V2OCl2 [P-6m2]
functional: r2SCAN+rVV10
ρ_calc: 3.83 g/cm³
energy of cohesion: 4.89 eV/atom

Ba3PtI4 [P-3m1, #164]
functional: rev-vdW-DF2
ΔEf: -1.47 eV/atom